Calculated properties

We ran r²SCAN on BaLa2MgS5 (space group I4/mcm) and found that its direction-averaged hole mass mh (harmonic mean) is 0.754 m_e.
When Ru2As2TeSe (space group P-1) (at 6 GPa) is calculated with LDA (VWN), the theoretical direct gap Eg,dir is 0.935 eV.